DFT results

## β-carborundum, substitutional sodium impurity at the carbon site, charge +3, Na relaxed off the site
r2SCAN results
distance from Na to C (the nearest C among the neighbors of Na and of its starting site): 2.31 Å
distance from Na to Si (the nearest Si among the neighbors of Na and of its starting site): 2.33 Å
distance from Na to Si (the 2nd to 3rd nearest Si among the neighbors of Na and of its starting site): 2.35 Å
distance from Na to C (the 2nd to 3rd nearest C among the neighbors of Na and of its starting site): 2.36 Å
distance from Na to Si (the 4th nearest Si among the neighbors of Na and of its starting site): 2.92 Å